| formula | case | functional | remark | standard free energy change ΔG° at 25 °C [kJ/mol] |
|---|---|---|---|---|
| aqueous conversion of [Zn(C3H2O4)2(H2O)]²⁻ (trigonal bipyramidal, singlet, ligand bound by 4 carboxyl O) to [Zn(C3H2O4)2(H2O)2]²⁻ (trigonal bipyramidal, singlet, ligand bound by 3 carboxyl O) | balanced by liquid water; ligand, in any protonation state: malonate | r²SCAN-D4/SMD//B3LYP-D4 with no outer waters | not checked against measurements | 12.3 |
| the aqueous conversion of [CeF3(OH)]⁻ (tetrahedral, doublet) to [CeF3(OH)(H2O)]⁻ (trigonal bipyramidal, doublet) | balanced by liquid water | r²SCAN-D4/SMD//B3LYP-D4 with no outer waters | not checked against measurements; Ce's f orbital was held fixed, which can move it by several kJ/mol | -0.6 |
| aqueous conversion of [HfCl2(OH)3(H2O)]⁻ (octahedral, singlet) to [HfCl2(OH)3(H2O)2]⁻ (pentagonal bipyramidal, singlet) | balanced by liquid water | LC-ωPBE-D3(BJ)/SMD//B3LYP-D4 with no outer waters | not checked against measurements | 40.3 |
| aqueous conversion of [In(NH2OH)2(H2O)4]³⁺ (octahedral, singlet, ligand bound by 2 O on N, protonated at amine N ×2) to [In(NH2OH)2(H2O)5]³⁺ (capped octahedral, singlet, ligand bound by 2 O on N, protonated at amine N ×2) | balanced by liquid water; ligand, in any protonation state: hydroxylamine | LC-ωPBE-D3(BJ)/SMD//B3LYP-D4 with no outer waters | not checked against measurements | 23.3 |